Computed values

Sn₂TiZrSe₈ (P2) | r²SCAN+D3(BJ) | density 5.493 g/cm³ | mean distance to the nearest neighbour 2.609 Å | lattice constant a 6.190 Å | lattice constant b 7.584 Å | lattice constant c 6.493 Å | β of the conventional cell 90.83 °
Zn₂HgMgTe₃Se (P1) | HSE06 | density 5.659 g/cm³ | mean distance to the nearest neighbour 2.598 Å | lattice constant a 6.235 Å | lattice constant b 6.240 Å | lattice constant c 7.564 Å | mean distance from Te to its 4 nearest neighbours 2.734 Å